DFT results

TaSbO5 in C2/m by GGA-PBE => ⟨d⟩ from the Sb site to its 6 NNs 2.004 angstrom
TaSbSe5 in Pm by GGA-PBE => ⟨d⟩ from the Sb site to its 6 NNs 3.122 angstrom
Y2TaSbO8 in Cm by GGA-PBE => ⟨d⟩ from the Sb site to its 6 NNs 1.997 angstrom
Y4SbO4Cl in P2/m by GGA-PBE => ⟨d⟩ from the Sb site to its 6 NNs 3.056 angstrom